Simulation summary

Compound & Space group & System & Method & Bader charge of the P atom (defect charge 0) [e] \\
\hline
BiSbTe3 & P2/m & P on Sb's site, an ordered alloy & r²SCAN+rVV10 & -0.02 \\